Calculated properties

Within rev-vdW-DF2, (CH3)2NNH2(a) → N(CH3)2(a) + NH2(a) on bromine-precovered molybdenum (110) at 5.3 Br nm⁻² (surface cell area 1.12 nm²) (remark: this method missed its lab check on clean surfaces' barriers; the layer rearranges into a higher form than its reference, and a lower one may exist; any barrier to entering the layer is left out) is found to have a transition-state energy referenced to the vapour-phase reactant of -0.67 eV.

Within rev-vdW-DF2, the cleavage of (CH3)2NNH2* into CH3N(CH2)NH2* and H* on the (0001) face of ruthenium predosed with 1.9 chd per square nanometre (1.59 nm² cell, chd: 1,3-cyclohexadiene) (remark: this method missed its lab check on clean surfaces' barriers; any barrier to entering the layer is left out) is found to have a transition-state energy referenced to the vapour-phase reactant of -0.75 eV.

Within r²SCAN+rVV10//rev-vdW-DF2, the reaction Ir(C2H4)2(Cp)* → Ir(C2H4)(Cp)* + C2H4* on Ir(111) precovered with 7.4 O per nm² (surface cell area 1.61 nm²) (remark: the same calculation in rev-vdW-DF2 missed its lab check on clean surfaces' barriers; the barrier may be far too high, as the path may not begin at the reactant's lowest pose; any barrier to entering the layer is left out; DFT didn't follow the whole path) is found to have a transition-state energy referenced to the vapour-phase reactant of -0.43 eV.

Within rev-vdW-DF2, the dissociation of adsorbed CH3CH(CH3)OH into adsorbed CH3CH(CH2)OH and H on Rh(111) at an EtCp precoverage of 1.9 nm⁻² (surface cell area 1.57 nm²) (remark: this method missed its lab check on clean surfaces' barriers; any barrier to entering the layer is left out) is found to have a transition-state energy referenced to the vapour-phase reactant of 0.10 eV.